Within LDA, Bi2Ir (Fm-3m) is found to have an elastic constant C44 of 26.85 GPa, a Poisson's ratio (Hill average) of 0.360, a longitudinal speed of sound in a polycrystal of 3.460 km/s, a transverse speed of sound in a polycrystal of 1.618 km/s and an elastic Debye temperature of 188.3 K.
Within PBEsol, Tl2SrSnTe4 (I-42m) is found to have an elastic constant C44 of 3.50 GPa, a Poisson's ratio (Hill average) of 0.380, a longitudinal speed of sound in a polycrystal of 2.134 km/s, a transverse speed of sound in a polycrystal of 0.939 km/s and an elastic Debye temperature of 98.91 K.